[HSE06 hybrid DFT] ZnGdPtGe2 (space group I-4m2, no. 119), at the lattice parameters of MgGdPtGe2: electronic DOS in a window of about ±0.2 eV centered on the Fermi energy = 0.171 states/eV per atom, DOS spin polarization near EF = -8.47 %, highest spin moment of any atom = 7.132 μB
[DFT (PBEsol)] Nb5Ir (space group Cmmm, no. 65), at the lattice parameters of V5Ir: electronic DOS in a window of about ±0.2 eV centered on the Fermi energy = 0.586 states/eV per atom
[HSE06 hybrid DFT] ordered Sr0.5Ca0.5PtGa (space group P-3m1, no. 164): electronic DOS in a window of about ±0.2 eV centered on the Fermi energy = 0.520 states/eV per atom, elastic tensor component C11 = 106.7 GPa, elastic tensor component C12 = 115.2 GPa, elastic tensor component C13 = 45.47 GPa, elastic tensor component C33 = 60.63 GPa, elastic tensor component C44 = 24.12 GPa
[DFT-LDA] BaIn2 (space group Fd-3m, no. 227): electronic DOS in a window of about ±0.2 eV centered on the Fermi energy = 0.644 states/eV per atom